Simulation summary

Task: estimate the harmonic transition-state theory on rev-vdW-DF2 result for the decomposition of surface-bound CH$_3$OH to surface-bound CH$_2$OH and H on Ru(0001) with 2.9 coadsorbed PF$_3$ per nm² (1.02 nm² cell) (remark: this method missed its lab check on clean surfaces' barriers).
Answer: log10(k$_1$/s⁻¹), forward step, T = 200 °C 6.2, log10(k$_1$/s⁻¹), forward step, T = 300 °C 7.3, log10(k$_1$/s⁻¹), forward step, T = 400 °C 8.0 and common logarithm of the rate constant of the back reaction in s⁻¹ per site, at 300 °C and unit coverages 6.0